With r2SCAN+rVV10 shifted to the HSE06 gap, we obtain for K3TlPu2Se6 (space group No. 12) a refractive index at 589 nm (at 6° from a) of 2.15, a refractive index at 589 nm (along b) of 2.55 and a refractive index at 589 nm (nearly perpendicular to the ab plane) of 2.53.
With DFT-r2SCAN, we obtain for ZrRhAs (space group Pnma) a mean Bader basin volume (Zr) of 13.7 Å³, a mean Bader basin volume (Rh) of 17.6 Å³ and a mean Bader basin volume (As) of 18.2 Å³.
With DFT-r2SCAN, we obtain for LaCuTa2O7Cl (space group No. 123) a sizes of spin moments (with spin-orbit coupling, Cu) of 0.60 μB.
With DFT-r2SCAN, we obtain for Tl3LaTe2O9 (space group No. 194) a volume of 17 Å³/atom.
With DFT-r2SCAN, we obtain for HfNiAl4 (space group No. 63) a reflectance (450 nm) of 61 %, a reflectance (550 nm) of 61 %, a reflectance (633 nm) of 58 % and a reflectance (650 nm) of 58 %.
With DFT-r2SCAN, we obtain for Y6Ru5Pt (space group No. 71) a unscreened plasma energy of free electrons of 5.67 eV, a least unscreened plasma energy over polarisations of 5.23 eV, a lowest plasmon of 11.45 eV, a plasmonic quality −ε1/ε2 at 633 nm of 0.34, a sunlight absorbed by an opaque piece of 40 % and a daylight through a 10 nm film of 40 %.
Calculations on Ca2Ga3 (space group No. 43) with DFT-r2SCAN yield a shear modulus of 33.8 GPa, a Young's modulus of 82.6 GPa, a Poisson ratio of 0.22, a density of 4.22 g/cm³, a hydrostatic bulk modulus of 49.7 GPa and a universal anisotropy index of 0.49.
With r2SCAN+rVV10, we obtain for BaPd2Te4 (space group No. 11) an energy of formation of -0.8 eV/atom.
With DFT-r2SCAN, we obtain for Mn4Sb3Te (space group P-6m2) a volume of 23 Å³/atom.
With DFT-r2SCAN, we obtain for V2IrSi (space group Immm) a mean Bader basin volume (V) of 10.0 Å³, a mean Bader basin volume (Ir) of 19.4 Å³ and a mean Bader basin volume (Si) of 11.9 Å³.
Calculations on Au2Ga3 (space group P-3m1) with DFT-r2SCAN yield a permittivity at 633 nm (ε1) of -27 and a permittivity at 633 nm (ε2) of 19.
With DFT-HSE06, we obtain for LiCaBO3 (space group No. 61) a calculated band gap of 7.0 eV.